Sc2AuIn (#123) / DFT (PBEsol) / basal-plane ρλ 16.28 10⁻¹⁶ Ω m² / ρλ along the c-axis 10.98 10⁻¹⁶ Ω m² / Poisson's ratio (Voigt–Reuss–Hill average) 0.316 / polycrystalline longitudinal sound velocity 4.176 km s⁻¹ / S-wave velocity of the polycrystalline material 2.166 km s⁻¹ / Debye temperature from elastic constants 264.6 K
Zr4MgSn (I422) / DFT (PBEsol) / basal-plane ρλ 24.91 10⁻¹⁶ Ω m² / ρλ along the c-axis 13.89 10⁻¹⁶ Ω m² / Poisson's ratio (Voigt–Reuss–Hill average) 0.325 / polycrystalline longitudinal sound velocity 4.802 km s⁻¹ / S-wave velocity of the polycrystalline material 2.448 km s⁻¹ / Debye temperature from elastic constants 291.6 K
VGe2 (vanadium digermanide) (#139) / r2SCAN meta-GGA / basal-plane ρλ 11.56 10⁻¹⁶ Ω m² / ρλ along the c-axis 16.26 10⁻¹⁶ Ω m²
Ti4GeSi (#97) / DFT (PBEsol) / basal-plane ρλ 24.65 10⁻¹⁶ Ω m² / ρλ along the c-axis 12.23 10⁻¹⁶ Ω m² / Poisson's ratio (Voigt–Reuss–Hill average) 0.214 / polycrystalline longitudinal sound velocity 7.317 km s⁻¹ / S-wave velocity of the polycrystalline material 4.415 km s⁻¹ / Debye temperature from elastic constants 583.4 K